DFT results

Zn5CdSnO8 (zinc cadmium tin oxide) [Immm] was studied in DFT-r2SCAN, where its E_f equals -1.51 eV atom⁻¹.

Within DFT-PBEsol, TaRhCoZn intermetallic [F-43m] is found to have an E_f of -0.36 eV atom⁻¹.

Ti2Se3 [R-3m] was studied in SevenNet-l3i5 (machine-learned potential) (remark: doubtful: it includes the strain energy of another functional's geometry), where its E_f equals -1.10 eV atom⁻¹.

Cu2ZnTiS2Se2 [Fmm2] was studied in PET-MAD-S 1.6 (machine-learned potential), where its E_f equals -0.83 eV atom⁻¹.

Within DFT-PBEsol, PdCo3GeSi3 [R3] is found to have an E_f of -0.51 eV atom⁻¹.

Within rSCAN, Nb5Pd [Cmmm] (remark: doubtful: it includes the strain energy of another functional's geometry) is found to have an E_f of -0.11 eV atom⁻¹.

RhTi7 intermetallic [Fm-3m] was studied in DFT-r2SCAN, where its E_f equals -0.06 eV atom⁻¹.

Zr4Nb5 intermetallic [P-3m1] was studied in PET-MAD-S 1.6 (machine-learned potential) (remark: doubtful: it relaxed to a cell whose proportions differ from the given one's by over 8%), where its E_f equals 0.13 eV atom⁻¹.

TiPt3 intermetallic [Pmmn] was studied in SCAN (remark: doubtful: it includes the strain energy of another functional's geometry), where its E_f equals -0.99 eV atom⁻¹.

Within DFT-r2SCAN, C8H8O2Se2 [P-1] (remark: doubtful: it includes the strain energy of another functional's geometry) is found to have an E_f of -0.16 eV atom⁻¹.

Within r²SCAN+rVV10, ReMoSe4 [Cmm2] is found to have an E_f of -0.45 eV atom⁻¹.

BePbPSb [Cc] was studied in PET-MAD-S 1.6 (machine-learned potential), where its E_f equals 0.00 eV atom⁻¹.

Pd4AuIn [C2/m] was studied in r²SCAN-L (remark: doubtful: it includes the strain energy of another functional's geometry), where its E_f equals -0.33 eV atom⁻¹.

Within MACE-MPA-0 (machine-learned potential), V6RuPd intermetallic [Pm-3] is found to have an E_f of -0.22 eV atom⁻¹.

δ-Ni2Al3 was studied in WC (remark: doubtful: it includes the strain energy of another functional's geometry), where its E_f equals -0.63 eV atom⁻¹. When it is measured, the formation enthalpy is -282.6 kJ/mol (δ).

Within r²SCAN+D3(BJ), Nb3VO10 (niobium vanadium oxide) [Pm] is found to have an E_f of -2.75 eV atom⁻¹.

Within revTPSS, MgGa2Te4 (magnesium gallium telluride) [Aem2] is found to have an E_f of -0.46 eV atom⁻¹.

Mn5Pt2PdNi2 [P4/mmm] was studied in DFT-PBEsol, where its E_f equals -0.09 eV atom⁻¹.

Within DFT-PBEsol, Sc2TiO3 (scandium titanium oxide) [P-3m1] is found to have an E_f of -2.87 eV atom⁻¹.

Within DFT-PBEsol, CoNiC2 (cobalt nickel carbide) [Pm] is found to have an E_f of 0.54 eV atom⁻¹.

Within rev-vdW-DF2, WSSe [Pm] is found to have an E_f of -0.75 eV atom⁻¹.

Within PET-OMat-S (machine-learned potential), cubic CsPbBr3 [Pm-3m] is found to have an E_f of -1.44 eV atom⁻¹.

WRhNi2 intermetallic [P4/mmm] was studied in PET-OMat-S (machine-learned potential), where its E_f equals -0.04 eV atom⁻¹.

HfZnGa intermetallic [P63/mmc] was studied in PET-OMat-S (machine-learned potential), where its E_f equals -0.37 eV atom⁻¹.

Ag4AlGa3Te8 (silver aluminum gallium telluride) [P1] was studied in DFT-r2SCAN (remark: doubtful: it includes the strain energy of another functional's geometry), where its E_f equals -0.31 eV atom⁻¹.

Within r²SCAN+SOC, Zr5Zn4Al intermetallic [P4/mmm] is found to have an E_f of -0.34 eV atom⁻¹.

Sn3Pb3Se5Te [P4mm] was studied in DFT-PBEsol, where its E_f equals -0.44 eV atom⁻¹.

Within RPA@r²SCAN, TaCo3 intermetallic [P63/mmc] is found to have an E_f of -0.14 eV atom⁻¹.

PbFCl-type NdSF was studied in DFT-PBEsol, where its E_f equals -3.01 eV atom⁻¹.

Within DFT-r2SCAN, MnCo3Pd intermetallic [Imm2] (remark: doubtful: it includes the strain energy of another functional's geometry) is found to have an E_f of 0.11 eV atom⁻¹.

Within DFT-r2SCAN, In3IrO (indium iridium oxide) [R-3c] is found to have an E_f of -0.39 eV atom⁻¹.

Within DFT-r2SCAN, rhombohedral perovskite LaCuO3 is found to have an E_f of -2.30 eV atom⁻¹.